Simulation summary

## scheelite-type ScVO4 [I41/a], neutral Sc vacancy, 24-atom cell
r2SCAN+D3(BJ) results
net spin magnetic moment per cell: 3 Bohr magnetons
largest single-site spin moment (m_max): 0.464 Bohr magnetons

## H2Pb3O3I2 [P-1], neutral I vacancy (1-fold site), 40-atom cell
r²SCAN results
net spin magnetic moment per cell: 1 Bohr magnetons
largest single-site spin moment (m_max): 0.130 Bohr magnetons

## matlockite-type BaFI, neutral V_I, 24 atoms per supercell
HSE06@PBE results
remark: doubtful
net spin magnetic moment per cell: 1 Bohr magnetons

## chalcopyrite AlAgSe2, Ta_Ag, substituted fraction x = 1/10
DFT-LDA results
remark: doubtful: the moment doesn't fit the electron count, so bands are partly filled on this k-mesh
net spin magnetic moment per cell: 3.877 Bohr magnetons
largest single-site spin moment (m_max): 1.795 Bohr magnetons

## Cu3N [Pm-3m], Cr substituting for Cu, 2.08% Cr
r²SCAN results
net spin magnetic moment per cell: 4.926 Bohr magnetons

## NiPt5As [Pmmm], Sn_As, substituted fraction x = 1/4
r²SCAN results
net spin magnetic moment per cell: 0.000 Bohr magnetons

## double perovskite RuLa2LiO6, neutral O_i, 40 atoms per supercell
r²SCAN results
remark: not the ground state
net spin magnetic moment per cell: 12 Bohr magnetons

## Cs2SeCl6 [Fm-3m], neutral Cs_i, 36 atoms per supercell
GGA-PBEsol results
net spin magnetic moment per cell: 1 Bohr magnetons
largest single-site spin moment (m_max): 0.392 Bohr magnetons

## B-V2O5, Rh_V, substituted fraction x = 1/8
GGA-PBEsol results
net spin magnetic moment per cell: 2 Bohr magnetons
largest single-site spin moment (m_max): 0.697 Bohr magnetons

## Ba4NaB3N6 [Im-3m], C_N, substituted fraction x = 1/12
HSE results
net spin magnetic moment per cell: 1 Bohr magnetons

## Ga4Al2N3P3 [R3], neutral Ga vacancy (next to 3 N and 1 P), 24-atom cell
r²SCAN results
net spin magnetic moment per cell: 1 Bohr magnetons
largest single-site spin moment (m_max): 0.235 Bohr magnetons

## beta-cristobalite SiO2 [I-42d], Nb_Si, substituted fraction x = 1/16
HLE17 results
net spin magnetic moment per cell: 1 Bohr magnetons
largest single-site spin moment (m_max): 0.806 Bohr magnetons